NbO2 (#62) / r²SCAN / density: 5.479 g/cc / ⟨dNN⟩: 1.989 Å / a: 9.989 Å / lattice constant b: 2.917 Å / lattice parameter c: 5.197 Å / mean interatomic distance between niobium and its 6 nearest neighbouring atoms: 2.061 Å; vs lab value: NbO2 (I41/a): density = 5.9 g/cm³ (single crystal, 293 K)
ordered Ta0.5Nb0.5S2 (#10) / r²SCAN+D3(BJ) / density: 5.619 g/cc / ⟨dNN⟩: 2.463 Å / mean interatomic distance between tantalum and its 6 nearest neighbouring atoms: 2.461 Å / mean interatomic distance between niobium and its 6 nearest neighbouring atoms: 2.476 Å
NbPt2S3Te3 (#8) / r²SCAN+rVV10 / density: 7.401 g/cc / ⟨dNN⟩: 2.501 Å / a: 18.61 Å / lattice constant b: 3.672 Å / lattice parameter c: 6.317 Å / angle β between the conventional lattice vectors a and c: 91.22 deg
Ba2SrLa4O9 (#146) / HSE / density: 5.747 g/cc / ⟨dNN⟩: 2.380 Å / a: 6.289 Å / lattice parameter c: 26.87 Å / mean interatomic distance between barium and its 3 nearest neighbouring atoms: 2.609 Å / mean interatomic distance between strontium and its 3 nearest neighbouring atoms: 2.525 Å
Co2NiGa (#123) / GGA-PBEsol / density: 9.258 g/cc / ⟨dNN⟩: 2.452 Å / mean interatomic distance between cobalt and its 12 nearest neighbouring atoms: 2.501 Å / mean interatomic distance between nickel and its 12 nearest neighbouring atoms: 2.501 Å
Pt9Li2Ag (#164) / r²SCAN / density: 17.57 g/cc / ⟨dNN⟩: 2.727 Å / a: 5.504 Å / lattice parameter c: 6.764 Å / mean interatomic distance between silver and its 12 nearest neighbouring atoms: 2.775 Å / mean interatomic distance between lithium and its 12 nearest neighbouring atoms: 2.745 Å
ordered Zr3Mo0.5W0.5N6 (#8) / HSE / density: 6.695 g/cc / ⟨dNN⟩: 1.973 Å / a: 10.90 Å / lattice constant b: 8.553 Å / lattice parameter c: 5.296 Å / angle β between the conventional lattice vectors a and c: 90.14 deg
Sn4Ge4SeSTe6 (P-1) / HSE / density: 6.106 g/cc / ⟨dNN⟩: 2.879 Å / a: 7.422 Å / lattice constant b: 8.526 Å / lattice parameter c: 8.601 Å / mean interatomic distance between selenium and its 6 nearest neighbouring atoms: 2.988 Å